We ran LAK on r2SCAN geometries on a Zn atom (bonded to 4 O; 3.16 Å from the defect) at interstitial H (charge -1; as a hydroxyl; nearest metals Zn at 2.5 Å, Zn at 2.5 Å, Zn at 2.7 Å, Zn at 3.2 Å and Zn at 3.6 Å) in amorphous InGaZnO4 with a low mass density of 5.53 g cm⁻³ (remark: such values missed their lab check; a learned potential made the glass; it may ionize in a larger cell; metals trap two of the electrons, and in HSE06 such forms are almost never as stable as charge +1; includes a lasting rearrangement of the glass) and found that its QCC C_Q for Zn-67 is -29.3 MHz.